Simulation summary

r2SCAN+U gives 12R-Cs₂NaCrF₆ a minimum Cr–F interatomic distance of 1.92 Å, a minimum Na–F interatomic distance of 2.25 Å and a minimum Cs–F interatomic distance of 3.11 Å.

r2SCAN gives Y₃GaN (#221) a plasma frequency of 3.2 eV, an rms Fermi velocity of 0.48 ×10⁶ m/s, an electron–phonon coupling-weighted log-average phonon energy ħω_log of 19 meV, a ħω̄_2 of 27 meV, a λ⟨ω²⟩ of 170 meV² and a phonon energy ħω where cumulative λ(ω) reaches λ/2 of 18 meV.